Simulation summary

- tetragonal (P42/nmc) Hf0.5Zr0.5O2 with Er on 6.25% of the cation sites and compensating vacancies on 1.56% of the O sites, clamped to the polar phase's (001) plane at +2% biaxial strain, in its own lowest orientation, one quasi-random Hf15Zr15Er2O63 cell: r2SCAN+rVV10 (remark: the tetragonal cell is distorted, and is tetragonal only on average) mean Born dynamical charge of Er 3.85 e, mean Born dynamical charge of Hf 5.06 e, mean Born dynamical charge of Zr 5.16 e, mean Born dynamical charge of O -2.56 e
- Er-doped m-HfO₂ (P21/c), 18.8 cat% Er, with 4.69% compensating O vacancies, zero stress, one Hf₂₆Er₆O₆₁ special quasirandom structure (SQS): r2SCAN+rVV10 mean Born dynamical charge of Er 3.84 e, mean Born dynamical charge of Hf 5.03 e, mean Born dynamical charge of O -2.52 e
- monoclinic (P21/c) HfO2 with Er on 6.25% of the cation sites and compensating vacancies on 1.56% of the O sites, clamped to the polar phase's (001) plane at -2% biaxial strain, in its own lowest orientation, one quasi-random Hf30Er2O63 cell: r2SCAN+rVV10 mean Born dynamical charge of Er 3.86 e, mean Born dynamical charge of Hf 5.11 e, mean Born dynamical charge of O -2.56 e
- tetragonal (P42/nmc) phase of HfO₂ doped with Er on 6.25% of cation sites, with 1.56% of the O sites vacant for charge compensation, zero stress, one Hf₃₀Er₂O₆₃ special quasirandom structure (SQS): r2SCAN+rVV10 mean Born dynamical charge of Er 3.96 e, mean Born dynamical charge of Hf 5.25 e, mean Born dynamical charge of O -2.63 e
- Er-doped m-Hf₀.₅Zr₀.₅O₂ (P21/c), 12.5 cat% Er, with 3.12% compensating O vacancies, zero stress, one Hf₁₄Zr₁₄Er₄O₆₂ special quasirandom structure (SQS): r2SCAN+rVV10 mean Born dynamical charge of Er 3.89 e, mean Born dynamical charge of Hf 5.11 e, mean Born dynamical charge of Zr 5.18 e, mean Born dynamical charge of O -2.58 e
- tetragonal (P42/nmc) ZrO2 with Er on 6.25% of the cation sites and compensating vacancies on 1.56% of the O sites, clamped to the polar phase's (001) plane at +2% biaxial strain, in its own lowest orientation, one quasi-random Zr30Er2O63 cell: r2SCAN+rVV10 (remark: the tetragonal cell is distorted, and is tetragonal only on average) mean Born dynamical charge of Er 3.96 e, mean Born dynamical charge of Zr 5.30 e, mean Born dynamical charge of O -2.65 e